Computed values

Task: estimate the DFT-r2SCAN result for Sc4AuSiC2 [P-6m2].
Answer: product of resistivity and electron mean free path along the least favourable axis 102 ×10⁻¹⁶ Ω m²

Q: What does DFT-r2SCAN give for SrRuGa [P4/nmm]?
A: The product of resistivity and electron mean free path along the least favourable axis is 35.8 ×10⁻¹⁶ Ω m².

Task: estimate the DFT-r2SCAN result for La2Ru2Ga2C [C2/m].
Answer: product of resistivity and electron mean free path along the least favourable axis 38.1 ×10⁻¹⁶ Ω m²

Q: What does r2SCAN+rVV10 give for Y8Ge3Te4Se [R-3m]?
A: The product of resistivity and electron mean free path along the least favourable axis is 33.5 ×10⁻¹⁶ Ω m².

Q: What does r2SCAN+rVV10 give for CaLa4P5 [Immm]?
A: The product of resistivity and electron mean free path along the least favourable axis is 42.4 ×10⁻¹⁶ Ω m².

Task: estimate the DFT-r2SCAN result for Sc2PdSi [Amm2].
Answer: product of resistivity and electron mean free path along the least favourable axis 52.0 ×10⁻¹⁶ Ω m²

Q: What does DFT-r2SCAN give for LaCoRhSi2 [I-4m2]?
A: The product of resistivity and electron mean free path along the least favourable axis is 18.3 ×10⁻¹⁶ Ω m².

Q: What does DFT-r2SCAN give for SrCaSn6 [P4/mmm]?
A: The product of resistivity and electron mean free path along the least favourable axis is 23.6 ×10⁻¹⁶ Ω m².